Calculated properties

gas-phase dissociative electron attachment e⁻ + HfEtCl3 → HfEtCl2⁻ + Cl
functional: B2GP-PLYP-D3(BJ)//ωB97X-D3(BJ)
remark: not checked against measurements
0 K thermochemical threshold energy: 4.42 eV

gas-phase dissociative ionization e⁻ + TeH(OEt) → TeH + OEt⁺ (rearranged) + 2 e⁻
functional: PBE0-D3(BJ)//ωB97X-D3(BJ)
remark: not checked against measurements
0 K thermochemical threshold energy: 8.27 eV

electron-impact fragmentation of CoF4 gas into the cation CoF3⁺ and the atomic anion F⁻
functional: CCSD(T)//ωB97X-D3(BJ)
remark: not checked against measurements; some of this molecule's thresholds have a large triples correction; a ground state's spin is unsure
0 K thermochemical threshold energy: 11.69 eV

gas-phase dissociative ionization e⁻ + Et2O → CH3CHOCH2CH3⁺ + H + 2 e⁻, parent molecule: diethyl ether
functional: CCSD(T)//ωB97X-D3(BJ)
0 K thermochemical threshold energy: 10.15 eV

the gas-phase dissociative ionization e⁻ + Ga(OMe) → Ga + OCH3⁺ (rearranged) + 2 e⁻
functional: r2SCAN-D4//ωB97X-D3(BJ)
remark: not checked against measurements
0 K thermochemical threshold energy: 11.39 eV

gas-phase ion-pair formation e⁻ + AlMe(OH) → Al(OH)⁺ + CH3⁻ + e⁻
functional: r2SCAN-D4//ωB97X-D3(BJ)
remark: not checked against measurements
0 K thermochemical threshold energy: 10.38 eV

gas-phase electron-impact dissociative ionization RuCl2(CO)4 + e⁻ → Cl⁺ + RuCl(CO)4 + 2e⁻
functional: ωB97M-V//ωB97X-D3(BJ)
remark: not checked against measurements
0 K thermochemical threshold energy: 16.18 eV

gas-phase dissociative electron attachment e⁻ + GaHEt → GaH + C2H5⁻
functional: ωB97M-V//ωB97X-D3(BJ)
remark: not checked against measurements
0 K thermochemical threshold energy: 1.46 eV

gas-phase electron-impact dissociative ionization AlH(AsH3) + e⁻ → H⁺ + Al(AsH3) + 2e⁻
functional: ωB97M-V//ωB97X-D3(BJ)
remark: not checked against measurements; the neutral has a lower form
0 K thermochemical threshold energy: 16.55 eV

gas-phase dissociative ionization e⁻ + B(vinyl)2 → B(vinyl) + C2H3⁺ + 2 e⁻
functional: r2SCAN-D4//ωB97X-D3(BJ)
remark: not checked against measurements
0 K thermochemical threshold energy: 13.25 eV

reaction MoCl2(NH2)(g) + e⁻ → MoCl2⁺(g) + NH2(g) + 2e⁻
functional: PBE0-D3(BJ)//ωB97X-D3(BJ)
remark: not checked against measurements
0 K thermochemical threshold energy: 12.24 eV

gas-phase ion-pair formation e⁻ + AlCl2(NHMe) → AlCl(NHMe)⁺ + Cl⁻ + e⁻
functional: PBE0-D3(BJ)//ωB97X-D3(BJ)
remark: not checked against measurements
0 K thermochemical threshold energy: 8.72 eV

reaction W(CO)3(NH3)(g) + e⁻ → W(CO)2(NH3)⁺(g) + CO(g) + 2e⁻
functional: ωB97M-V//ωB97X-D3(BJ)
remark: not checked against measurements; far from the other functionals
0 K thermochemical threshold energy: 8.92 eV

dissociative electron attachment to gas-phase AlCl2(NC4H8) yielding Cl⁻ and AlCl(NC4H8), ligand: pyrrolidino
functional: ωB97M-V//ωB97X-D3(BJ)
remark: not checked against measurements
0 K thermochemical threshold energy: 1.62 eV

dissociative electron attachment to gas-phase InH(OH)2 yielding H⁻ and In(OH)2
functional: r2SCAN-D4//ωB97X-D3(BJ)
remark: not checked against measurements
0 K thermochemical threshold energy: 2.06 eV

dissociative electron attachment to gas-phase C4F10 yielding F⁻ and CF3CFCF2CF3, parent molecule: decafluorobutane
functional: B2GP-PLYP-D3(BJ)//ωB97X-D3(BJ)
remark: not checked against measurements
0 K thermochemical threshold energy: 1.44 eV

H-atom loss on electron ionization of gaseous BH2(CO) (products: BH(CO)⁺ + H + 2 e⁻)
functional: r2SCAN-D4//ωB97X-D3(BJ)
remark: not checked against measurements
0 K thermochemical threshold energy: 13.14 eV

gas-phase dissociative ionization e⁻ + Al(vinyl)3 → Al(vinyl)2⁺ + C2H3 + 2 e⁻
functional: ωB97M-V//ωB97X-D3(BJ)
remark: not checked against measurements
0 K thermochemical threshold energy: 10.15 eV

the gas-phase ion-pair formation e⁻ + FeCpMe(CO) → FeMe(CO)⁺ + Cp⁻ + e⁻
functional: PBE0-D3(BJ)//ωB97X-D3(BJ)
remark: not checked against measurements
0 K thermochemical threshold energy: 8.51 eV

gas-phase ion-pair formation e⁻ + GaHMeCl → GaMeCl⁺ + H⁻ + e⁻
functional: ωB97M-V//ωB97X-D3(BJ)
remark: not checked against measurements
0 K thermochemical threshold energy: 9.50 eV

the gas-phase dissociative ionization e⁻ + GeCl4(NH3) → GeCl4 + NH3⁺ + 2 e⁻
functional: r2SCAN-D4//ωB97X-D3(BJ)
remark: not checked against measurements
0 K thermochemical threshold energy: 10.10 eV

Cl-atom loss on electron ionization of gaseous Hf(GeH3)Cl3 (products: Hf(GeH3)Cl2⁺ + Cl + 2 e⁻)
functional: ωB97M-V//ωB97X-D3(BJ)
remark: not checked against measurements
0 K thermochemical threshold energy: 12.79 eV

the gas-phase dissociative electron attachment e⁻ + InH2(OH) → InH2 + OH⁻
functional: CCSD(T)//ωB97X-D3(BJ)
remark: not checked against measurements
0 K thermochemical threshold energy: 2.21 eV

gas-phase dissociative ionization e⁻ + SiMe2(nPr) → SiMe(nPr) + CH3⁺ + 2 e⁻
functional: PBE0-D3(BJ)//ωB97X-D3(BJ)
remark: not checked against measurements
0 K thermochemical threshold energy: 12.80 eV